Simulation summary

When the neutral As vacancy (site 5 of 6) in Al$_{7}$As$_{8}$In (Pmm2, #25) (32-atom simulation cell) is calculated with DFT (PBEsol) (remark: doubtful: the moment doesn't fit the electron count, so bands are partly filled on this k-mesh), the net spin moment of the cell is 0.723 μB and the largest spin moment on one atom is 0.078 μB. When a (10-10)-oriented Ag$_{3}$InMg$_{2}$ surface (P-3m1, #164) (12.2 Å slab) is calculated with DFT (r2SCAN), the density of states within about 0.2 eV of the Fermi level is 0.282 states/eV per atom. We ran DFT (r2SCAN) on Al$_{2}$InNi$_{5}$ (Cmmm, #65) and found that its theoretical band gap is 0.0 eV. We ran DFT (r2SCAN) on neutral antisite Nb on the W sublattice in Nb$_{2}$P$_{4}$TaW (Pmm2, #25) (32-atom simulation cell) and found that its density of states within about 0.4 eV of the Fermi level is 0.305 states/eV per atom. When a (001)-oriented Bi$_{2}$CaIn$_{3}$ surface (C2/c, #15) (13.2 Å slab) is calculated with WC (remark: doubtful: it includes the strain energy of another functional's geometry), the surface energy is 0.6 J/m². We ran rVV10 on S$_{6}$Se$_{2}$Ta$_{3}$W (Imm2, #44) and found that its density of states within about 0.4 eV of the Fermi level is 0.540 states/eV per atom. When AlCCrTa (P6$_{3}$mc, #186) is calculated with DFT (r2SCAN), the formation energy is -0.3 eV per atom. We ran vdW-DF-C09 on the (010) surface of Zr4ZnIn (C2/m) (7.8 Å film) and found that its work function is 3.0 eV. We ran r2SCAN+rVV10 on a (100)-oriented beta-As$_{2}$Ni surface (7.1 Å slab) and found that its density of states within about 0.2 eV of the Fermi level is 0.468 states/eV per atom. We ran hybrid DFT (HSE06) on AlCoMn$_{2}$ (P4mm, #99) and found that its theoretical band gap is 0.0 eV. When a substitutional Ni impurity at the Cu site in Cu$_{3}$Ge (P6$_{3}$/mmc, #194) (site fraction 1/18) is calculated with hybrid DFT (HSE06), the density of states within about 0.4 eV of the Fermi level is 0.241 states/eV per atom. We ran PBEsol+DMFT on neutral antisite Ta on the Co sublattice in CoTa$_{2}$Ti$_{2}$ (I4/mmm, #139) (25-atom simulation cell) and found that its largest lasting moment of a d shell in the paramagnet is 0.166 μB and its largest instantaneous moment of a d shell is 1.622 μB. We ran DFT (r2SCAN) on Ag$_{2}$Co$_{2}$NiRh (P1, #1) and found that its formation energy is 0.2 eV per atom. When a (001) slab of Rh$_{2}$Ta (thickness of about 12 Å, with substitution of the outermost Rh by Ni) is calculated with DFT (PBEsol), the work function is 3.9 eV. When a neutral As self-interstitial in As$_{3}$Ga$_{6}$P$_{2}$Sb (Pmm2, #25) (24-atom supercell, referenced to the pure elements) is calculated with WC (remark: doubtful: it includes the strain energy of another functional's geometry), the formation energy is 2.8 eV. When the (10-10) surface of MgLaAu4Zn2 (R-3m) (6.4 Å film) is calculated with DFT (r2SCAN), the density of states within about 0.2 eV of the Fermi level is 0.450 states/eV per atom.